Calculated properties

crystal; symmetry; case; functional; remark; Fermi surface area summed over both spins [Å⁻²]; mean Fermi velocity [×10⁵ m/s]; density of states at the Fermi level [states/(eV atom)]
CaAg2; Imma, No. 74; -; TASK; not checked against measurements; 19.9; 9.24; 0.318
C14 YOs2; P63/mmc; -; r2SCAN + SOC; "not checked against measurements; the lattice has imaginary phonons at 295 K in one or more functionals"; 23.6; 2.88; 1.04
ZrPtGa; P-62m, No. 189; -; RPBE; "not checked against measurements; the lattice has imaginary phonons at 295 K in one or more functionals"; 10.7; 5.20; 0.239
Ni2AuSn4; R-3m, No. 166; -; TASK; not checked against measurements; 23.7; 9.40; 0.343
Lu2Ni2In; Cmmm, No. 65; a < b setting; TASK; not checked against measurements; 23.2; 6.71; 0.445
LuCu2; Imma, No. 74; -; r2SCAN + SOC; not checked against measurements; 25.5; 5.97; 0.517